{"compound": "Ta₅NbN₆", "space_group": "I4/mmm, No. 139", "method": "DFT-PBEsol", "density of states within about 0.4 eV of the Fermi energy [states/eV per atom]": 0.663, "Hill-averaged shear modulus G_H [GPa]": 75.98, "Young's modulus (Voigt–Reuss–Hill average) [GPa]": 209.7, "maximum phonon frequency at Γ (simulation cell) [1/cm]": 669.1, "isotropic Poisson ratio (VRH)": 0.380, "longitudinal acoustic velocity (polycrystalline average) [km s⁻¹]": 5.719}
{"compound": "BiTe2", "space_group": "P-1", "method": "rVV10", "ΔE_f [eV per atom]": -0.12}
{"compound": "La₂NbAsO₈", "space_group": "I4̄m2, No. 119", "method": "DFT-PBEsol", "static dielectric constant κ": 11.9}
{"compound": "TaNb₃Se₈", "space_group": "R3̄m, No. 166", "method": "rVV10", "atomic volume [Å3/atom]": 23.2}
{"compound": "TiVZn₄", "space_group": "P4/mmm, No. 123", "method": "DFT-PBEsol", "atomic volume [Å3/atom]": 13.8}
{"compound": "CoAl", "space_group": "P4/mmm, No. 123", "method": "DFT-PBEsol", "atomic volume [Å3/atom]": 11.2}
{"compound": "VTi₂SiC₄", "space_group": "P3m1, No. 156", "system": "under uniaxial strain of -0.5% in the [112̄0] direction", "method": "DFT (LDA)", "computed electronic band gap [eV]": 0.00}
{"compound": "LaS₂", "space_group": "C2/m, No. 12", "method": "DFT (LDA)", "remark": "without LO-TO splitting", "maximum zone-center phonon frequency (no LO-TO splitting) [1/cm]": 423}